When N replacing O near the interface of an amorphous HfO₂ layer on amorphous In₃GaZn₂O₈ (6.4 Å from interface 1 in a-In₃GaZn₂O₈, coordinated by 1 Ga, 2 In and 1 Zn) is calculated with HSE06 (remark: one site in one model; a metastable level; includes a wider rearrangement of the stack; this method missed its lab check; includes rebonding), the Franck–Condon (vertical) transition level from charge +3 to +2, above Ev of a-In₃GaZn₂O₈ is 2.62 eV, the ionic relaxation energy in charge state +2 after a vertical transition from charge state +3 is 1.47 eV, the Franck–Condon (vertical) transition level from charge +2 to +3, above Ev of a-In₃GaZn₂O₈ is -0.04 eV, the ionic relaxation energy in charge state +3 after a vertical transition from charge state +2 is 1.19 eV and the mass-weighted distortion ΔQ (+3/+2) is 4.8 amu^½ Å.